Computed values

OH-terminated amorphous HfO₂ (6.7 OH nm⁻²), band of the Hf-O stretch of OH bonded to two Hf (mixed with the Hf-Cl stretch of Cl bonded to Hf; the lower in wavenumber of 2 such; one mode per cell) at the reacting site after the step O-HfCl3* + H2O → O-HfCl2(OH)* + HCl (earlier: HfCl4 binds at O-H and loses Cl as HCl), in-plane cell area of 1.2 nm²
functional: rev-vdW-DF2
remark: such values missed their lab check in r2SCAN+rVV10; one small patch, and a learned potential made the glass; the product may have lower forms; less sure, as it couples to atoms that were held
harmonic vibrational frequency: 333 1/cm

product complex of the gas-phase ligand exchange Nb(N(CH3)2)5 + BH3 → NbH(N(CH3)2)4 + BH2N(CH3)2, total electron spin 0
functional: r2SCAN-D4//ωB97X-D3(BJ)
remark: not checked against measurements
enthalpy at 298 K with respect to the infinitely separated reactants: -161.1 kJ mol⁻¹

amorphous multicomponent oxide with In, Ga and Zn cations in a mole ratio of 5:1:3, O atom (bonded to 2 In and 1 Zn at 2.00 to 2.08 Å), pristine, quenched model 5
functional: r2SCAN with semicore states
remark: such values missed their lab check; a learned potential made the glass
NQCC C_Q for ¹⁷O: 5.52 MHz

interstitial H in the near-interface region of the SiO₂/GaN(11̄00) system, depth of 2.9 Å in amorphous SiO₂ from interface 2, 1 O neighbor(s) in charge state +1, 2 Ga neighbor(s) in charge state -1
functional: HISS
remark: one site in one model; a metastable level in HSE06; its depth differs with its charge; the same calculation in HSE06 missed its lab check
0/-1 CTL relative to the GaN VBM: 2.93 eV

wurtzite AlN in P63mc, W on Al's site, charge +2, 1 unpaired electron
functional: r2SCAN + T-matrix
remark: not checked against measurements; the defect's scattering is probably a little low; a charged defect's resonance can depend on the cell's size; leaves out scattering by the defect's spin or reorientation; the force constants are rough
lowest-lying phonon scattering resonance frequency, phase-shift derived, sharp or broad: 2.6 THz

non-crystalline Ga₂O₃, O atom (bonded to 3 Ga; 3.83 Å from the defect) at interstitial H (charge -1; as H on metal; nearest metals Ga at 1.6 Å, Ga at 1.8 Å, Ga at 3.3 Å, Ga at 3.3 Å and Ga at 3.4 Å)
functional: LAK on r2SCAN geometries
remark: such values missed their lab check; a learned potential made the glass; usually not the lowest form at this charge
NQCC C_Q for ¹⁷O: 4.25 MHz

diamond(111):F, one F on each outermost C, etch step (*C)3CF + F(g) → (*C)2CF2 + *C• (F• breaking the C-C back bond), surface area of 0.88 nm² per cell
functional: HSE06-D3(BJ)//r2SCAN+rVV10 with a ωB97M-V cluster correction
remark: not checked against measurements
adsorption energy before reaction (negative if bound): -0.02 eV

β-Si3N4 in P63/m, Hf on Si's site next to a vacancy of N, on the N site with 3 Si neighbours at a mean 1.73 Å, net spin 1 μB at charge 0 and 0 μB at charge -1
functional: HISS
remark: such values missed their lab check
vertical optical emission energy, conduction band to defect, charge 0 before capture: 2.37 eV
vertical photoionisation energy for electron release from charge state -1: 4.01 eV
vertical optical emission energy, defect to valence band, charge -1 before capture: 2.61 eV
E_abs for hole photoemission to the valence band from q = 0 (vertical): 4.26 eV

indium monophosphide, Pt incorporated on the In sublattice, global-minimum configuration found for each charge state
functional: r²SCAN
remark: the spin is unsure
P_min (q = -1, EF at VBM), lowest principal value of the elastic dipole tensor Pij (P > 0 for expansion): -8.3 eV
elastic dipole P_mid (intermediate eigenvalue, positive for outward expansion of the crystal), charge -1, EF = VBM: -7.8 eV
maximum eigenvalue of the elastic dipole tensor Pij for q = -1 and EF = E_VBM (positive = expansive): -1.9 eV

Ru(0001) (clean), band of the C-H stretch of CH bonded to two C and Ru (the lower in wavenumber of 2 such; 4 modes per cell) at the reacting site after the step RuCp2 → Ru(C5H5)* + C5H5*, in-plane cell area of 1.0 nm²
functional: rev-vdW-DF2
remark: such values missed their lab check in r2SCAN+rVV10; the product may have lower forms
intensity-weighted average harmonic wavenumber: 3078 1/cm

hydroxylated α-Al₂O₃ (0001) with a bridging OH density of 15.3 nm⁻², reaction O-H* + Cu(hfac)(vtms) → O-Cu(vtms)* + Hhfac (first ligand exchange; vtms = vinyltrimethylsilane), in-plane supercell area of 1.37 nm²
functional: rev-vdW-DF2//r2SCAN+rVV10
remark: r2SCAN+rVV10 missed its lab check on barriers; a higher saddle may lie on the way; no saddle was found
energy barrier relative to the adsorbed reactants: 2.00 eV
overall ΔE‡ including the desorption step (greatest rise from any state to any that follows it): 2.00 eV

gaseous Pd(allyl)(NH2), name: (allyl)(amido)palladium
functional: binary-encounter-Bethe (BEB) theory on G0W0 levels//ωB97X-D3(BJ)
remark: not checked against measurements
total electron-impact ionization cross section at the peak: 18.2 Å²
position of the maximum in the electron ionisation cross-section: 74 eV

wurtzite-phase ZnO(0001) ALD starting surface with 5.6 bridging hydroxyls (OH) per nm², reaction O-H* + InCp → O-In* + CpH (first ligand exchange), A = 1.08 nm² per surface cell
functional: HSE06-D3(BJ)//r2SCAN+rVV10
remark: r2SCAN+rVV10 missed its lab check on barriers; the polar slab has an unscreened field
activation barrier relative to the adsorbed state: 1.38 eV
apparent barrier referenced to separated reactants: -0.13 eV
reverse barrier height with respect to the products in their adsorbed state: 0.40 eV
Ea,overall incl. desorption (largest energy increase from any state to a later one): 1.48 eV

zinc-blende CdTe in F-43m, Mo on Cd's site, net spin 2 μB at charge +2 and 3 μB at charge +1
functional: HISS
mass-weighted lattice relaxation ΔQ between the +2 and +1 charge states: 6.20 amu^½ Å
peak atomic displacement for the +2/+1 charge-state pair: 0.24 Å

unmodified cobalt (0001), ordered monolayer of the phosphonic acid C10H6F17O3P (R-PO(OH)2 → RPO3* + H2, R = 1H,1H,2H,2H-perfluorodecyl), molecular coverage 2.72 nm⁻², 1 per periodic cell
functional: optB88-vdW on rev-vdW-DF2 geometries
remark: not checked against measurements
monolayer formation energy per molecule from the uncoated substrate and the vapor (negative values favorable): -2.45 eV

HCOOH* → HCO* + OH* on (CH₃)₃CN-precovered Mo(110) (1.7 (CH₃)₃CN/nm²), in-plane cell area 1.75 nm²
functional: rev-vdW-DF2
remark: this method missed its lab check on clean surfaces' barriers
activation barrier relative to the adsorbed reactant: 0.27 eV
activation barrier for the back reaction starting from separately adsorbed products: 1.79 eV

low-cristobalite SiO₂(101) carrying 4.9 single (Q³) SiOH groups per 100 Å², reaction O-SiHMe2* + NH3 → O-SiMe2(NH2)* + H2 (co-reactant's ligand exchange; following O-H* + SiH2Me2 → O-SiHMe2* + H2; the grafted Si is bonded to one O of the surface), in-plane supercell area of 1.63 nm²
functional: HSE06-D3(BJ)//r2SCAN+rVV10 with a ωB97M-V cluster correction
remark: not checked against measurements
reactant adsorption energy (negative if bound): -0.68 eV
reaction energy from separated reactants to separated products: -0.86 eV
energy of the adsorbed products relative to the separated reactants, prior to desorption: -0.93 eV
energy of desorption of the volatile reaction product: 0.07 eV

amorphous In-Ga-Zn oxide (In:Ga:Zn = 3:1:1), O atom (neighbours In at 2.05 Å (which has 6 O), In at 2.05 Å (6 O), In at 2.11 Å (6 O)), defect-free, quenched sample 7, 1 eV broadening, energy scale calibrated to ZnO's measured peak
functional: r2SCAN with a full core hole
remark: not checked against measurements; a learned potential made the glass
X-ray absorption cross-section σ at O K-edge peak 1 of 3: 1.04 Mb
cross section at the 2nd of 3 maxima in the O K-edge NEXAFS: 0.56 Mb
O K-edge XANES peak cross-section (peak 3 of 3): 0.79 Mb

[In(C₆H₄O₂)₃]3- in aqueous media, distorted octahedral, singlet, ligand bound by 6 phenolic O; ligand, in any protonation state: catecholate
functional: B3LYP-D4/C-PCM with no outer waters
bond length In–O(phenolic): 2.188 Å

tantalum(III) nitride in P6̄2m, Rh incorporated on the N sublattice
functional: r²SCAN
remark: not checked against measurements; may not be converged with the cell's size
Rh impurity formation energy, referenced to bulk Rh and N₂: 7.64 eV

MgO in Fm-3m, Li on Mg's site next to Sc on Mg's site, in its lowest form at each charge
functional: DD-r2SCAN
remark: not checked against measurements
lowest eigenvalue of the elastic dipole tensor in charge state 0 (positive for lattice expansion): 3.4 eV
second-largest principal component of the elastic dipole tensor for charge state 0 (positive if the defect expands the lattice): 3.8 eV
P1 in the 0 charge state (elastic dipole principal values ordered P1 ≥ P2 ≥ P3, positive for dilatation of the crystal): 4.1 eV

gallium mononitride, defect pair of Li incorporated on the Ga sublattice and S incorporated on the N sublattice, charge +1, spin 1, about Cs symmetry, nucleus: Ga with 4 N at 1.93 to 1.94 Å, 1.94 Å from the atom with the most spin, mean of 4 alike
functional: HSE
remark: the isotropic part lacks core polarization
⁶⁹Ga A-tensor eigenvalue of least magnitude: -50.0 MHz
intermediate-magnitude principal value of the ⁶⁹Ga hyperfine tensor: -51.2 MHz
⁶⁹Ga principal hyperfine coupling constant (largest in magnitude): -51.9 MHz

orthorhombic antipolar Hf₀.₅Zr₀.₅O₂ (space group No. 61, Pbca) containing germanium on 3.12% and titanium on 3.12% of its cation sites, unstressed, disorder represented by a single Hf₁₅Zr₁₅GeTiO₆₄ quasirandom cell
functional: r2SCAN+rVV10
average Bader charge per Ge atom: 2.49 e
average Bader charge per Hf atom: 2.73 e
average Bader charge per Zr atom: 2.69 e
average Bader charge per Ti atom: 2.35 e
average Bader charge per O atom: -1.35 e

interfacial In dangling bond backed by two As and one O, with Cl added, in Al₂O₃ on In-terminated InAs(001), 0.5 Å inside InAs from interface 2, where its bottom cation-terminated (001) surface meets Al₂O₃
functional: HISS
remark: one site in one model; a nearby site is lower; a lower state of another sort isn't counted; the site was built around H, so may be tight; a lower structure may be missing; includes a wider rearrangement of the stack; not checked against measurements
passivation energy referenced to molecular Cl₂ (negative = exothermic, EF at mid-gap of InAs): -0.74 eV
defect passivation reaction energy from HCl evolving 1/2 H₂, exothermic negative, EF at midgap of InAs: 0.28 eV

Ce-doped In₂O₃ (Ia-3, 9.5×10²⁰ cm⁻³, 3.12% of In sites substituted), ordered neutral dopants, site CN = 6 (O neighbors), undoped-host lattice (r2SCAN), site sym. 2, w/o SOC
functional: r²SCAN
remark: not checked against measurements; another form is close in energy, and other methods may prefer it; dopant states pin the Fermi level, so the carrier count is an estimate
height of the Fermi level above the conduction band bottom: 0.749 eV

attack of F⁻(aq) that cleaves the Ti–O linkage in Ti(OSiH₃)₂(OH)–OSiH₃ (a molecular model of titanium silicate), with 3 extra explicit water molecules and 1 M etchant, route where the new group first attaches to the metal
functional: ωB97M-V/C-PCM//B3LYP-D4
remark: this method missed its lab check; the change with temperature is unreliable; the metal has fewer neighbors than in many solids, so may react far more easily than its film; the metal may hold too few waters; ωB97M-V's barriers on metals are below measured ones; forms with a further bridge, which can be much lower, were left out
lg(k/s⁻¹) per bond from Eyring theory at 80 °C and c(etchant) = 1 mol/L: 4.3

hydroxyl-covered anatase TiO₂(001) with a terminal OH density of 4.7 × 10¹⁴ cm⁻², C atom (in C11H24N3Zr; bonded to H, 2 C and Zr; one of 5 alike) of reacted ZrCp(NMe2)3 (turned into C11H24N3Zr (with H from the slab, on O)), at a coverage of 0.78/nm²
functional: HSE06 ΔSCF on r2SCAN+rVV10 geometries
remark: its lab check passed, but had no case like this; the real surface's full reconstruction is left out; other products may be lower
C 1s binding energy (referenced to the vacuum level of the adsorbate-free surface, calibrated to one measured line): 289.82 eV

α-aluminum trifluoride, Er incorporated on the Al sublattice
functional: r²SCAN
Bader charge on Er for defect charge state q = 0: 2.40 e

a Si dangling bond (backed by three Si) with added O near the interface of Al2O3 on Si(001), 0.9 Å into the Si from interface 1, the upper (001) face of Si against Al2O3
functional: HISS
remark: one site in one model; the site was built around H, so may be tight; a lower structure may be missing; the passivant also bonds to other atoms; not checked against measurements
defect passivation energy with chemical potentials set by O₂ molecules (Fermi energy at Si midgap, negative if exothermic): -3.85 eV
passivation reaction energy (negative if exothermic) from H₂O, releasing H₂, Fermi level at mid-gap of Si: -1.09 eV

hafnium zirconate in Pc, defect pair of La incorporated on the Zr sublattice and N incorporated on the O sublattice, polar ortho. phase, Hf and Zr (001) planes stacked alternately, O site of coordination number 3, net charge 0, C1 defect symmetry
functional: HSE06 at r2SCAN's lattice
N-O bond distance at the defect site: 1.506 Å

cubic yttrium(III) oxide in Ia3̄, defect pair of Ca incorporated on the Y sublattice and Zr incorporated on the Y sublattice, charge +1, spin 1/2, on the Y site with 6 O at a mean 2.28 Å and the Y site with 6 O at a mean 2.28 Å, about C1 symmetry, nucleus: O with 4 Y at 2.22 to 2.37 Å, 2.98 Å from the atom with the most spin
functional: HSE
p-orbital spin population in the atom's PAW sphere: 0.039 electrons

non-crystalline In₂O₃, O atom (bonded to 4 In; 3.19 Å from the defect) at interstitial H (charge -1; as a hydroxyl; nearest metals In at 2.5 Å, In at 2.6 Å, In at 2.7 Å, In at 2.8 Å and In at 2.9 Å)
functional: HSE06 on r2SCAN geometries
remark: such values missed their lab check; a learned potential made the glass; it may ionize in a larger cell; metals trap two of the electrons, and in HSE06 such forms are almost never as stable as charge +1; includes a lasting rearrangement of the glass
NQCC C_Q for ¹⁷O: 1.30 MHz